Simulation summary

ReTcZn (I4mm)
functional: DFT (r2SCAN)
crystal density: 13.70 g/cm^3
energy relative to competing phases: 68 meV atom⁻¹
cohesive energy: 5.09 eV per atom
total DOS at the Fermi energy: 0.37 per eV per atom